{"compound": "MnAu₅Cu₆", "space_group": "Immm, No. 71", "method": "DFT (r2SCAN)", "atomic volume [Å3/atom]": 14}
{"compound": "TaNb2CrN2", "space_group": "P4/nmm", "system": "(100) surface, 7.6 Å film", "method": "hybrid DFT (HSE06)", "remark": "doubtful", "calculated band-gap energy [eV]": 0.0}
{"compound": "BaPd₂SnSb", "space_group": "P2₁/m, No. 11", "system": "(0 1 0) facet, slab thickness = 9.3 Å", "method": "PET-OMat-S (machine-learned potential)", "γ_surf [J m-2]": 0.6}
{"compound": "Ba2PI", "space_group": "R-3m", "system": "neutral P-on-I antisite, 28-atom cell", "method": "DFT (r2SCAN)", "remark": "doubtful", "highest spin moment of any atom [μ_B]": 1.049}
{"compound": "LaY₄Se₅", "space_group": "R3̄m, No. 166", "system": "neutral N interstitial defect, 30 atoms per supercell", "method": "r2SCAN+SOC", "electronic density of states near the Fermi level (within about 0.4 eV) [states/eV per atom]": 0.426}
{"compound": "Sc₅SiSe₄S", "space_group": "C2/m, No. 12", "method": "OFR2", "electronic density of states near the Fermi level (within about 0.4 eV) [states/eV per atom]": 0.250}
{"compound": "NbW₄", "space_group": "I4/m, No. 87", "method": "r2SCAN+SOC", "atomic volume [Å3/atom]": 16}
{"compound": "Sr2ScPt4Zn3", "space_group": "C222", "method": "vdW-DF3-opt1", "electronic density of states near the Fermi level (within about 0.4 eV) [states/eV per atom]": 0.439}